DFT results

crystal	system	method	remark	activation energy of the forward reaction [eV]	reverse energy barrier [eV]	reaction energy [eV]
O vacancy near the interface of SiO2 on the (0001) and (000-1) faces of 4H-SiC	5.6 Å into the amorphous SiO2 from interface 2, the C face, (000-1), of 4H-SiC against SiO2, total charge 0, reaction: Si-Si + H2O → Si-OH + H-Si	r2SCAN+rVV10	one path at one site in one model; an end point may not be fully relaxed; not checked against measurements	1.88	3.18	-1.30